| Crystal | Space group | Case | Method | Highest long-lived on-site d-electron moment in the paramagnetic (PM) phase [μ_B] | Largest unscreened (instantaneous) d-shell local moment [μ_B] | Quasiparticle mass enhancement factor m*/mb |
|---|---|---|---|---|---|---|
| CuCo3Al2 | P4/mmm | - | PBEsol+DMFT | 0.375 | 1.418 | 1.644 |
| Co2NiCu2 | C2/m | -1% uniaxial strain along [010] | PBEsol+DMFT | 0.992 | 1.639 | 2.584 |
| ZrPdAuIn | F4̄3m | - | PBEsol+DMFT | 0.000 | 0.715 | 1.006 |
| MoIr₂Co | Ama2 | +1% uniaxial strain along [100] | PBEsol+DMFT | 0.383 | 1.769 | 1.382 |